Calculated properties

Cr8Sc7NiTe8O48 (space group P-1) by r2SCAN+U → D_calc 5.34 g/cm³, decomposition energy (negative if stable) 31 meV/atom, D(E_F) 0.20 per eV per atom
intermetallic Fe5Ni7 (space group C2/m) by r²SCAN → D_calc 8.60 g/cm³, decomposition energy (negative if stable) 46 meV/atom, cohesive energy 4.72 eV per atom, D(E_F) 0.64 per eV per atom
LaMg2 (space group P-62m) by r2SCAN+rVV10 → D_calc 3.57 g/cm³, cohesive energy 2.69 eV per atom, D(E_F) 0.944 per eV per atom [experiment: LaMg2 (Fd-3m): density = 3.677 g/cm³]
lanthanum nickel zinc silicide (La2Ni4ZnSi3) (space group P4mm) by r²SCAN → D_calc 6.64 g/cm³, cohesive energy 4.84 eV per atom, D(E_F) 0.718 per eV per atom
AlSr3O4F (space group I4/mcm) by r²SCAN → D_calc 4.86 g/cm³, decomposition energy (negative if stable) -20 meV/atom, cohesive energy 5.71 eV per atom
Sr2Au3Ga2 (space group Cmcm) by r²SCAN → D_calc 9.23 g/cm³, decomposition energy (negative if stable) 12 meV/atom, cohesive energy 3.49 eV per atom, D(E_F) 0.37 per eV per atom
Bi2TeSe6 (space group C2/m) by r2SCAN+D4 → D_calc 6.78 g/cm³, decomposition energy (negative if stable) 128 meV/atom, D(E_F) 0.56 per eV per atom
Fe2SrAsP (space group I4mm) by r²SCAN → D_calc 5.37 g/cm³, decomposition energy (negative if stable) 5 meV/atom, cohesive energy 4.19 eV per atom, D(E_F) 0.10 per eV per atom
SrCaS2 (space group P4/mmm) by r²SCAN → D_calc 3.13 g/cm³, decomposition energy (negative if stable) 32 meV/atom, cohesive energy 4.88 eV per atom
MoGeSi (space group I4mm) by r²SCAN → D_calc 7.67 g/cm³, decomposition energy (negative if stable) 58 meV/atom, cohesive energy 4.98 eV per atom, D(E_F) 0.07 per eV per atom
GaSiO3 (space group P-31m) by r2SCAN+rVV10 → D_calc 4.26 g/cm³, decomposition energy (negative if stable) 45 meV/atom, cohesive energy 5.75 eV per atom
intermetallic CeRh2Au (space group P4/mmm) by r²SCAN → D_calc 12.94 g/cm³, decomposition energy (negative if stable) -30 meV/atom, cohesive energy 5.27 eV per atom, D(E_F) 0.65 per eV per atom
Cu3Au-type Rh3Hf by r²SCAN → D_calc 13.51 g/cm³, decomposition energy (negative if stable) -95 meV/atom, cohesive energy 6.47 eV per atom, D(E_F) 0.80 per eV per atom
TiPd2 (space group I4/mmm) by PBEsol → D_calc 9.68 g/cm³, decomposition energy (negative if stable) 18 meV/atom, D(E_F) 0.69 per eV per atom
praseodymium iridium iodide (PrIrI) (space group P-3m1) by r2SCAN+rVV10 → D_calc 8.17 g/cm³, decomposition energy (negative if stable) -24 meV/atom, D(E_F) 0.30 per eV per atom
magnesium mercury telluride (Mg2HgTe3) (space group I-4m2) by r²SCAN → D_calc 5.09 g/cm³, decomposition energy (negative if stable) 10 meV/atom, cohesive energy 2.55 eV per atom
La3CuSiS7 (space group P63) by r2SCAN+rVV10 → D_calc 4.54 g/cm³, decomposition energy (negative if stable) -54 meV/atom, cohesive energy 5.52 eV per atom
Zr4TaC5 (space group I4/mmm) by r²SCAN → D_calc 7.97 g/cm³, decomposition energy (negative if stable) 24 meV/atom, cohesive energy 7.83 eV per atom, D(E_F) 0.20 per eV per atom
perovskite CrYO3 by r2SCAN+U → D_calc 5.73 g/cm³, decomposition energy (negative if stable) -59 meV/atom [experiment: density = 5780 kg/m³]
intermetallic Y5Al2Bi (space group I4/mcm) by r2SCAN+rVV10 → D_calc 5.37 g/cm³, decomposition energy (negative if stable) 3 meV/atom, cohesive energy 4.53 eV per atom, D(E_F) 0.73 per eV per atom
vanadium carbide (V3C2) (space group Cmcm) by r2SCAN+rVV10 → D_calc 6.09 g/cm³, decomposition energy (negative if stable) 21 meV/atom, cohesive energy 6.66 eV per atom, D(E_F) 0.44 per eV per atom
mercury cadmium telluride (Hg4CdTe5) (space group I-4m2) by r2SCAN+rVV10 → D_calc 7.43 g/cm³, decomposition energy (negative if stable) 2 meV/atom, cohesive energy 1.91 eV per atom
full-Heusler InZrNi2 by r2SCAN+rVV10 → D_calc 8.82 g/cm³, decomposition energy (negative if stable) 0 meV/atom, cohesive energy 5.06 eV per atom, D(E_F) 0.79 per eV per atom
Ni6InTe2 (space group I-4m2) by r²SCAN → D_calc 8.38 g/cm³, decomposition energy (negative if stable) 101 meV/atom, cohesive energy 3.92 eV per atom, D(E_F) 0.52 per eV per atom
tantalum telluride (TaTe4) (space group P4/mcc) by r²SCAN → D_calc 7.59 g/cm³, decomposition energy (negative if stable) 18 meV/atom, cohesive energy 3.68 eV per atom, D(E_F) 0.27 per eV per atom
intermetallic Ta2Be (space group I4/mcm) by r²SCAN → D_calc 13.92 g/cm³, decomposition energy (negative if stable) -16 meV/atom, cohesive energy 6.76 eV per atom, D(E_F) 0.58 per eV per atom
Li3Pd2Ga (space group I41/amd) by r²SCAN → D_calc 6.08 g/cm³, decomposition energy (negative if stable) 3 meV/atom, cohesive energy 3.14 eV per atom, D(E_F) 0.30 per eV per atom
erbium copper sulfide (ErCuS2) (space group Pnma) by r2SCAN+rVV10 → D_calc 6.15 g/cm³, decomposition energy (negative if stable) -12 meV/atom [experiment: ErCuS2 (orthorhombic ErCuS2 type, P212121): density = 6 g/cm³ (X-ray density)]
intermetallic LaMg2Ni9 (space group R-3m) by r²SCAN → D_calc 7.39 g/cm³, decomposition energy (negative if stable) 8 meV/atom, cohesive energy 4.30 eV per atom, D(E_F) 0.67 per eV per atom [experiment: density = 7.11 g/cm³]
Mg3SeS2 (space group P-3m1) by r²SCAN → D_calc 3.24 g/cm³, decomposition energy (negative if stable) 16 meV/atom, cohesive energy 3.85 eV per atom
intermetallic Ba2Ca3Mg2 (space group Cmmm) by r2SCAN+rVV10 → D_calc 2.50 g/cm³, decomposition energy (negative if stable) 42 meV/atom, cohesive energy 2.12 eV per atom, D(E_F) 1.11 per eV per atom
intermetallic LaZn2Al2 (space group I4/mmm) by r²SCAN → D_calc 5.44 g/cm³, decomposition energy (negative if stable) -36 meV/atom, cohesive energy 3.32 eV per atom, D(E_F) 0.30 per eV per atom